formula & symmetry & system & measured & method & remark & result \\
\hline
tetragonal TiNi$_{3}$Zn$_{2}$ & P4/mmm & - & - & LDA & doubtful: it includes the strain energy of another functional's geometry & formation energy -0.35 eV per atom \\
tetragonal VSiTe & P4/nmm & atomically thin sheet, 3 layers & - & r2SCAN & - & density of states within about 0.2 eV of the Fermi level 0.564 states/eV per atom \\
Fe2Pt3 & Fdd2 & (100) surface, 6.9 Å film & - & HSEsol & - & net magnetic moment 1.59 μB per atom \\
tetragonal Mg$_{5}$PbNb$_{2}$Ir$_{8}$ & P4/mmm & far pair & - & HSE06 & doubtful: the average over energy may be far from the value at the Fermi level itself, and can even change the other way & density of states within about 0.4 eV of the Fermi level 0.250 states/eV per atom \\
tetragonal ordered Sc$_{0.5}$Al$_{0.5}$N & P4/nmm & (100) surface, 12.3 Å film & - & HSEsol & - & ionization potential 4.49 eV \\
NiAu5In4 & C2/m & - & - & PBEsol & - & bulk modulus 103 GPa \\
Mg2SiO4 & Fd-3m & Zn substituting for Mg, 1 in 16 & undoped Mg2SiO4 (forsterite, Pnma): band gap 7.8 eV & optB88-vdW & - & theoretical widest gap near the Fermi level 4.712 eV; theoretical gap between filled and empty levels 4.712 eV \\
SrAuBi2 & - & (100) film, about 7 Å thick (on the ordered crystal's own axes), with Ca for the outermost Sr & - & PBEsol & - & density of states within about 0.2 eV of the Fermi level 0.586 states/eV per atom \\
tetragonal Zr$_{3}$GeO$_{8}$ & I$\bar{4}$2m & - & - & sX-LDA & - & theoretical widest gap near the Fermi level 5.598 eV; theoretical gap between filled and empty levels 5.598 eV \\
wolframite-type nickel(II) molybdate & P2/c & Pt atom occupying a Mo lattice site, 1 in 4 & - & r2SCAN & - & net spin moment of the cell 6 μB; largest spin moment on one atom 1.398 μB \\
Ir (iridium) & - & thin film exposing the (0001) face, about 13 Å thick, with Pt for the outermost Ir & - & PBEsol & - & mean distance to the nearest neighbour 2.674 Å; height between the outermost atoms 11.09 Å; distance from a replaced site to the nearest atom of the rest of the film 2.763 Å \\
tetragonal MgLaSi$_{2}$ & I4$_{1}$/amd & - & - & MACE-MPA-0 (machine-learned potential) & - & volume 21.4 Å³ per atom \\